{"formula": "In4S4TeSe", "sg": "Imm2", "xc": "PET-OMAD-S (machine-learned potential)", "formation energy [eV atom⁻¹]": -0.5}
{"formula": "CaMgIn", "sg": "P4/nmm", "case": "at 1 GPa", "xc": "r2SCAN+SOC", "D(E) averaged from about 0.2 eV below to about 0.2 eV above EF [states/eV per atom]": 0.394}
{"formula": "Zn2PbGeP4", "sg": "I-4", "xc": "r²SCAN", "average volume per atom [Å³/atom]": 22}
{"formula": "As2OSeS", "sg": "P1, triclinic", "xc": "SevenNet-0+D3(BJ) (machine-learned potential)", "average volume per atom [Å³/atom]": 21}
{"formula": "VPt4 intermetallic", "sg": "I4/m, tetragonal", "xc": "PBEsol", "bulk modulus K [GPa]": 282}
{"formula": "Al4PAs3", "sg": "Pmm2, orthorhombic", "case": "-3% strain applied along the [001] axis", "xc": "SOGGA11-X", "calculated energy band gap [eV]": 3.6}
{"formula": "W2Se3Te", "sg": "P3m1, trigonal", "case": "(0001) biaxial strain, ε∥ = +3%, ε⊥ = 0", "xc": "HSE06", "calculated energy band gap [eV]": 0.8}
{"formula": "hexagonal GaP", "xc": "MS-B86bl", "formation energy [eV atom⁻¹]": -0.4, "lab value": "GaP (sphalerite, F-43m): formation enthalpy -24.4 kcal/mol (298 K, dissociation pressure)"}
{"formula": "BaCaCdSe3", "sg": "Cmcm", "xc": "r²SCAN", "lowest zone-center optical phonon frequency (negative if imaginary) [1/cm]": 32.93, "average high-frequency dielectric constant": 5.488, "polarization-averaged long-wavelength refractive index": 2.343}
{"formula": "YRuIrGa2", "sg": "I-4m2", "xc": "PBEsol", "formation energy [eV atom⁻¹]": -0.5}
{"formula": "KMg4Sb3", "sg": "P4/mmm", "xc": "HSE06", "average volume per atom [Å³/atom]": 31}
{"formula": "Sc3CPb", "sg": "Pm-3m, cubic", "case": "with the lattice vectors of Sc3BPb", "xc": "LDA", "calculated energy band gap [eV]": 0.0}
{"formula": "LiSc2In", "sg": "Cmcm", "xc": "PBEsol", "D(E) averaged from about 0.2 eV below to about 0.2 eV above EF [states/eV per atom]": 1.010, "Hill shear modulus [GPa]": 32.43, "VRH Young's modulus [GPa]": 81.84, "isotropic Poisson ratio (VRH)": 0.262, "polycrystalline P-wave velocity [km s⁻¹]": 4.892, "isotropic aggregate VS [km s⁻¹]": 2.779}
{"formula": "Ba4Hg intermetallic", "sg": "I4/m, tetragonal", "xc": "PET-OMat-S (machine-learned potential)", "average volume per atom [Å³/atom]": 53}
{"formula": "barium strontium silver sulfide (BaSrAg4S4)", "sg": "C2/m, monoclinic", "xc": "HSE12", "average volume per atom [Å³/atom]": 23}
{"formula": "SrCaNCl", "sg": "P63mc, hexagonal", "xc": "PET-MAD-S 1.6 (machine-learned potential)", "remark": "without LO-TO splitting", "top zone-centre optical mode [1/cm]": 485}